At the r2SCAN level, Ca₆Al₂NF in Fm3̄m, no. 225 shows a DOS at EF of 0.66 per eV per atom.

At the r2SCAN+rVV10 level, C₁₂H₁₅N₃S₂ in Cc, no. 9 shows a bulk modulus of 12 GPa.

At the r2SCAN level, Zr₈NS₂ in C2/m, no. 12 shows an absolute value of eQV_zz/h at the sulfur nucleus of 4.71 MHz and a position of the highest-frequency peak in the sulfur NQR spectrum of 2.70 MHz.

According to r2SCAN, SmScGe₂O₇ in C2, no. 5 (remark: 4f levels left out) has a computed electronic band gap of 4.66 eV.

At the r2SCAN level, Sc₃FeAg in P2₁/m, no. 11 shows a bulk modulus of 72 GPa.

At the r2SCAN level, BaSr₅Mg₆ in Cmmm, no. 65 shows an optical absorption per unit volume of a small spherical particle in water between 400 and 700 nm of 34 μm²/μm³ and an optical absorption per unit volume of a small spherical particle in water between 700 and 1350 nm of 10 μm²/μm³.

According to r2SCAN, Hf₅Ir₃ in P6₃/mcm, no. 193 has a Hf 5d orbital occupancy per atom of 3.0, a Hf 5d-band center vs. EF (occupied states) of -2.61 eV, an Ir 5d orbital occupancy per atom of 7.9 and an Ir 5d-band center vs. EF (occupied states) of -3.40 eV.

At the r2SCAN level, LiCuThSe₃ in Cmcm, no. 63 shows an occupied Se 4p band center relative to the valence band maximum of -2.45 eV.

At the r2SCAN level, TiNbMoGa in P4mm, no. 99 shows an electric field gradient Vzz at Ga of -3.96 ×10²¹ V/m², an EFG asymmetry (Ga) of 0.00, an absolute value of eQV_zz/h at the gallium nucleus of 16.4 MHz and a position of the highest-frequency peak in the gallium NQR spectrum of 8.19 MHz.

According to r2SCAN, SrPt4ZnSb in R-3 has a shortest Pt–Sb distance of 2.52 Å, a shortest Pt–Zn distance of 2.62 Å, a shortest Sr–Zn distance of 3.15 Å and a shortest Sr–Pt distance of 3.21 Å.

At the r2SCAN level, TiNbSi in P6̄2m, no. 189 shows an electric field gradient Vzz at Ti of -1.74 ×10²¹ V/m², an EFG asymmetry (Ti) of 0.34, an absolute value of eQV_zz/h at the titanium nucleus of 10.4 MHz, a position of the highest-frequency peak in the titanium NQR spectrum of 2.20 MHz, an electric field gradient Vzz at Nb of 2.95 ×10²¹ V/m² and an EFG asymmetry (Nb) of 0.82.

At the r2SCAN level, LaCu₄In in F4̄3m, no. 216 shows a La 5d orbital occupancy per atom of 2.6, an occupied La 5d band center relative to the valence band maximum of -3.12 eV, a La 4f orbital occupancy per atom of 0.2, an occupied La 4f band center relative to the valence band maximum of -1.93 eV, a Cu 3d orbital occupancy per atom of 9.7 and an occupied Cu 3d band center relative to the valence band maximum of -3.09 eV.